Calculated properties

Within DFT (PBEsol), intermetallic Nb<sub>3</sub>V<sub>2</sub>Cr in Cmmm, orthorhombic (remark: doubtful: the cell and its end members may not have kept one structure) is found to have a mixing energy relative to V<sub>5</sub>Cr and Nb<sub>5</sub>Cr in the Cmmm structure of 33.36 meV per atom.